Simulation summary

Task: estimate the r²SCAN+rVV10 result for α-quartz SiO₂(0001), geminal silanol coverage 9.7 nm⁻², after F replacement of 3.5 nm⁻² OH (1.44 nm² supercell) (remark: from a provisional projection).
Answer: mean F-Si ICOHP (added F bonded to 1 Si) -9.03 eV and mean F-Si bond order ICOBI (added F bonded to 1 Si) 0.67